Rb2MoBr6 (Fm-3m): theory against experiment

Lattice constant a. Calculations give 10.39 Å with PBEsol. Experiment gives 10.5 Å (cubic).